Computed values

Q: What does r2SCAN ΔSCF on r2SCAN+rVV10 geometries give for an N atom (in C8H21HfN2O2; bonded to 2 C and Hf; one of 2 alike) of the adsorbed product of the step O-Hf(NEtMe)3* + glycol → O-Hf(NEtMe)2(OCH2CH2OH)* + HNEtMe (earlier: Hf(NEtMe)4 binds at O-H and loses NEtMe as HNEtMe) on hydroxylated α-cristobalite SiO2(101) (single silanols, 4.9 OH/nm²) (adsorption density 0.61 nm⁻²) (remark: its lab check passed, but had no case like this; the product may have lower forms)?
A: The N 1s core ionization energy (relative to the vacuum level of the surface with no adsorbate, calibrated using one experimental peak) is 403.00 eV.

Q: What does PBEsol ΔSCF on r2SCAN+rVV10 geometries give for a surface N atom (bonded to H and 2 Si; 0.3 Å below the adsorbate-free surface's top heavy atom) beside reacted PH3 (split into PH2 (on Si) and H (on N)) on bare β-Si3N4(0001) (coverage 0.67 per nm²) (remark: its lab check passed, but had no case like this; the surface is metastable, as it has a lower form; other products may be lower)?
A: The N 1s core ionization energy (relative to the vacuum level of the surface with no adsorbate, calibrated using one experimental peak) is 404.12 eV and the ΔBE(N 1s) vs. the substrate peak is 1.30 eV.